Simulation summary

Crystal  Space group  Theory  Longest Zn bond length in the first coordination shell [angstrom]
ordered Mg₀.₂₅Zn₀.₇₅O  Pmm2  DFT (PBE)  2.008